First-principles data

Calculations on the reaction O-Hf(C5H5)(NMe2)2* + iPrOH → O-Hf(C5H5)(NMe2)(OiPr)* + HNMe2 (co-reactant's ligand exchange; following O-H* + HfCp(NMe2)3 → O-Hf(C5H5)(NMe2)2* + HNMe2; the grafted Hf is bonded to one O of the surface) on hydroxylated α-cristobalite SiO<sub>2</sub>(101) with 4.9 single silanols per nm² (1.63 nm² surface cell) with ωB97M-V//r2SCAN+rVV10 (remark: r2SCAN+rVV10 missed its lab check on barriers; a higher saddle may lie on the way; a lower path may exist) yield an activation barrier (from the adsorbed state) of 0.85 eV and a transition-state energy (relative to the separated reactants) of -0.07 eV.
Calculations on the gas-phase oxidative addition Ru(cod)(CO)2 + NH3 → RuH(NH2)(cod)(CO)2 (cod: 1,5-cyclooctadiene) with ωB97X-D3(BJ) yield a Hirshfeld charge on the Ru in the product of 0.33 e.
Calculations on an ordinary near-interfacial Si–Si bond in a SiO<sub>2</sub>-on-Si<sub>0.75</sub>Ge<sub>0.25</sub>(001) stack (Si<sub>0.75</sub>Ge<sub>0.25</sub> strained to a<sub>∥</sub> = a_Si) (1.4 Å from interface 1 on the Si<sub>0.75</sub>Ge<sub>0.25</sub> side, at a site with 1 O and 3 Si nearest neighbours) with HSE06 (remark: one site in one model; one charge is only metastable; this method missed its lab check; includes rebonding) yield a mass-weighted displacement ΔQ between the charge states (+2/0) of 14.7 amu^½ Å.
With r2SCAN, we obtain for P on Si's site next to interstitial N in 4H-SiC in P63mc (4H polytype, charge 0, Cs symmetry, local vibrational mode: the 3rd highest of 3, mostly of atoms other than the defect's N and P, in a phonon gap) (remark: its lab check passed, but had no case like this) a harmonic wavenumber of 670 cm-1 and a harmonic wavenumber (¹³C in place of ¹²C at a C 1.82 Å from the defect's P) of 661 cm-1.